## InN<sub>4</sub>Sc<sub>3</sub> [Cmmm, orthorhombic]
r2SCAN results
longest distance from N to its first shell of neighbours: 2.339 Å